amorphous SiO2 with 4.1 F per nm², etch step (*O)SiF3 + HF(g) + H2O(g) → *OH + H2O(g) + SiF4(g) (HF breaking the last Si-O back bond, with H2O as the proton's relay; once the site has reacted with 1 HF), at the Si that starts bonded to F at 1.56, F at 1.57, F at 1.57 and O at 1.61 Å, whose 1.61 Å bond breaks, 1.45 nm² cell | HSE06-D3(BJ)//r²SCAN+rVV10 with a CCSD(T) cluster correction (remark: not checked against measurements; one patch of a glass that a learned potential made; one site of one small amorphous model; the surface is metastable, as it has a lower form) | total binding energy of the two coadsorbed reactants relative to the free molecules and surface (negative if bound): -0.80 eV | reaction energy from separated reactants to separated products: -0.19 eV | adsorbed product complex energy with respect to the isolated reactants: -1.10 eV | energy required to desorb both gaseous products: 0.91 eV